Simulation summary

Task: estimate the r²SCAN+rVV10 result for orthorhombic Mo2 Re1 Te8 V1 [Imm2, no. 44] (+2% isotropic strain within the (010) plane) (remark: doubtful: the gap is so narrow that the bands may be inverted).
Answer: harmonic mean of the directional hole effective masses 1.343 m₀

Q: What does r²SCAN+D3(BJ) give for hexagonal ordered TiSe1.5Te0.5 [P-6m2, no. 187] (-2.4% [0001] uniaxial strain)?
A: The average lateral strain is 0.293 %.